transition-state theory on rev-vdW-DF2//r2SCAN+rVV10 predicts that the reaction O-H* + MoF6 → O-MoF5* + HF on methylated amorphous SiO2 (a model of SiOCH), with 2.8 Si-CH3 and 1.4 OH per nm² (1.45 nm² cell, gas at 10 Pa) (remark: this method missed its lab check on sticking probabilities; one patch of a glass that a learned potential made; the slab may have a lower form) has an Arrhenius E_a of the reaction from the adsorbed state at 250 °C of 0.81 eV, a log10 k_fwd (k_fwd in s⁻¹, adsorbed reactant) at 250 °C of 3.2, a log10 of the reverse rate constant in s⁻¹ at 250 °C of 3.4 and a log10 of the reaction probability per impingement at T = 250 °C of -9.6.